- ordered Sn₀.₂Si₀.₃Ge₀.₅ in C2: WC (remark: doubtful: it includes the strain energy of another functional's geometry) E_form 0.04 eV atom⁻¹
- 4Hb-TaSe2 in P63/mmc: PET-OMat-S (machine-learned potential) (remark: doubtful: it includes the strain energy of another functional's geometry) E_form -0.79 eV atom⁻¹
- ordered Sn₀.₂₅Si₀.₇₅ in R3m: PBE E_form 0.14 eV atom⁻¹
- ordered Sn₀.₂₅Ge₀.₁₂₅Si₀.₆₂₅ in Pm: r2SCAN E_form 0.11 eV atom⁻¹
- LaGe₂TaO₈ in I4̄m2: MACE-MPA-0 (machine-learned potential) E_form -2.46 eV atom⁻¹
- Ga₃AlIn₂Sb₆ in Cm: MACE-MPA-0 (machine-learned potential) E_form 0.02 eV atom⁻¹
- Au₃Bi in Pmmn: PET-MAD-S 1.6 (machine-learned potential) (remark: doubtful: it relaxed to a cell whose proportions differ from the given one's by over 8%) E_form 0.04 eV atom⁻¹
- ordered Mg₀.₂₅Zn₀.₇₅O in Amm2: AM05 E_form -1.73 eV atom⁻¹
- Sn₄Ge₃C in P4̄3m: PBEsol E_form 0.35 eV atom⁻¹
- B₂CSe in R3m, 2D sheet, thickness 1 layer: rev-vdW-DF2 E_form 0.27 eV atom⁻¹
- Ba₆SiGeO₁₀ in I4̄2m: SevenNet-0 (machine-learned potential) E_form -2.72 eV atom⁻¹
- PbHfSi₃O₉ in P6̄c2: r2SCAN E_form -3.02 eV atom⁻¹